Relaxed structures from a DFT study of the aqueous cleavage of the Si-H bond of Si(SiH3)F2-H (a cluster model of silicon) by acid hydrolysis with H3O⁺; 3 further explicit waters

They can include metastable forms and fragments. Learned potentials proposed many of the starting structures.

The reactants' complex (2 F, 13 H, 4 O and 2 Si atoms, charge +1, singlet), relaxed in B3LYP-D4 in a continuum of water:
21
pbc="F F F"
F -0.207 -2.127 1.214
Si -1.431 -1.204 1.769
F -2.633 -2.295 1.908
Si -2.105 0.392 0.185
H -1.109 -0.817 3.153
O 0.773 0.593 1.61
O 0.853 2.067 -2.386
O 0.993 -1.987 -1.418
O 1.838 0.34 -0.756
H -3.528 0.153 -0.167
H -1.263 0.262 -1.027
H -1.956 1.748 0.766
H 1.385 0.246 2.281
H 0.604 1.511 1.88
H -0.106 2.163 -2.261
H 0.569 -2.314 -0.604
H 1.213 2.96 -2.255
H 1.699 -2.624 -1.615
H 1.528 -0.592 -1.058
H 1.448 0.488 0.17
H 1.436 1.038 -1.389

The products' complex (2 F, 13 H, 4 O and 2 Si atoms, charge +1, singlet), relaxed in B3LYP-D4 in a continuum of water:
21
pbc="F F F"
F 0.163 1.734 -2.379
Si -0.538 0.314 -2.064
F -2.064 0.558 -2.532
Si 0.465 -1.433 -3.239
H 2.266 1.831 1.06
O -0.508 0.055 -0.464
O -1.298 1.59 1.515
O 0.001 -0.216 3.126
O 0.676 -1.576 1.2
H -0.281 -2.68 -2.946
H 1.871 -1.552 -2.783
H 0.413 -1.123 -4.687
H -0.853 0.7 0.229
H 1.645 -1.565 1.099
H -0.609 -0.681 3.722
H -0.937 2.492 1.51
H -2.26 1.697 1.603
H 1.687 1.414 0.798
H -0.531 0.493 2.683
H 0.287 -1.035 0.443
H 0.406 -1.016 2.106

An intermediate (2 F, 13 H, 4 O and 2 Si atoms, charge +1, singlet), relaxed in B3LYP-D4 in a continuum of water:
21
pbc="F F F"
F -2.195 -2.357 1.222
Si -1.242 -0.931 1.143
F -0.177 0.563 0.973
Si -3.023 0.57 1.458
H -0.328 -1.387 2.215
O 0.245 0.09 -2.229
O -0.758 -1.296 -0.462
O 2.288 0.664 0.904
O 2.777 0.494 -1.617
H -2.8 1.4 2.675
H -3.112 1.506 0.301
H -4.348 -0.093 1.604
H 1.22 0.265 -2.029
H -0.193 -0.492 -1.431
H -0.207 0.953 -2.272
H 2.671 -0.087 1.394
H -1.159 -2.096 -0.84
H 2.556 0.577 -0.081
H 1.259 0.598 0.958
H 3.171 1.3 -1.994
H 3.355 -0.239 -1.892

An intermediate (2 F, 13 H, 4 O and 2 Si atoms, charge +1, singlet), relaxed in B3LYP-D4 in a continuum of water:
21
pbc="F F F"
F 3.137 -0.68 2.627
Si 2.242 -0.333 1.257
F 2.762 -1.621 0.393
Si 0.076 -0.517 2.137
H 2.895 0.941 0.917
O -0.566 2.224 -0.687
O 1.253 0.115 -0.648
O -0.73 -1.638 -1.526
O -2.259 0.357 -1.089
H -0.684 -1.559 1.397
H 0.096 -0.875 3.579
H -0.633 0.78 1.979
H -0.521 2.925 -1.359
H -1.619 1.156 -0.947
H -0.687 2.677 0.165
H 0.731 0.949 -0.675
H 0.652 -0.574 -1.014
H -0.739 -2.009 -2.424
H -0.886 -2.386 -0.924
H -2.829 0.547 -1.857
H -1.69 -0.479 -1.3
